First-principles data

[HSE] CaMnOS (Cmc21), (100) surface, 9.4 Å film (remark: not the ground state): average nearest-neighbor distance = 2.133 Å, film thickness (nucleus to nucleus) = 7.795 Å, min. internuclear distance = 1.887 Å
[r²SCAN] MnFeAlB2 (C2/m, #12): V/N = 9.1 A^3/atom